First-principles data

MnFe2Ni9 [Cmmm]
functional: LDA
electronic density of states near the Fermi level (within about 0.4 eV): 0.963 states/eV per atom
spin polarization around the Fermi energy: -23.36 %
maximum site-projected spin moment: 3.005 μB